Hf3VC3N (space group R3m) was studied in r2SCAN (remark: doubtful), where its formation energy from the elements equals -1.19 eV per atom.
B2C2Mn11V (space group Amm2) was studied in PBE, where its formation energy from the elements equals -0.17 eV per atom.